Calculated properties

| Compound | Symmetry | Method | Remark | Mixing enthalpy with respect to P3221 GeO2 and P3221 TiO2 [meV atom⁻¹] |
|---|---|---|---|---|
| TiGe2O6 | C2 | LDA | doubtful: it includes the strain energy of another functional's geometry | 0.245 |